DFT results

rhombohedral intermetallic CaLaRh [R-3m]
functional: r2SCAN+rVV10
unscreened Drude plasma energy: 2.24 eV
lowest of the three principal unscreened plasma energies: 1.82 eV
ħω of the lowest plasmon: 10.49 eV
plasmonic quality factor −ε_1/ε_2 at 633 nm: 0.08
solar energy absorption of an opaque layer: 46 %
daylight transmittance of a 10 nm film: 32 %

tetragonal intermetallic Pt₄CuZn₅ [P4/mmm]
functional: r²SCAN
unscreened Drude plasma energy: 6.81 eV
lowest of the three principal unscreened plasma energies: 6.34 eV
plasmonic quality factor −ε_1/ε_2 at 633 nm: 0.71
solar energy absorption of an opaque layer: 31 %
daylight transmittance of a 10 nm film: 33 %
bandwidth of hyperbolic dispersion: 0.00 eV